Computed values

- clean Si(001)-2×1, band of the As-H stretch of AsH2 bonded to Si (the lower in wavenumber of 2 such; one mode per cell) at the reacting site after the step AsH3(g) → AsH2* + H* (at neighbouring atoms of two dimers in one row (bare Si and bare Ge)), 2.4 nm² cell: r²SCAN+rVV10 (remark: the product may have lower forms) mean length of the stretching bonds 1.526 Å, Cartesian force constant between the bond's two atoms (along the bond) 16.1 eV/Å²
- α-cristobalite SiO2(101) with 4.9 single silanols per nm², band of the Mo-N stretch of N bonded to two C and Mo (mixed with the rock of CH3 bonded to C; skeletal bend at Mo bonded to three N and O; one mode per cell) at the reacting site after the step O-H* + Mo(NtBu)2(NMe2)2 → O-Mo(NtBu)2(NMe2)* + HNMe2, 1.6 nm² cell: GGA-PBEsol (remark: the product may have lower forms) mean length of the stretching bonds 1.935 Å